DFT results

## Fe2Pt3Ni3 in Pmmm, neutral H interstitial, 32-atom cell, from the pure elements
SevenNet-0 (machine-learned potential) results
formation energy: 0.31 eV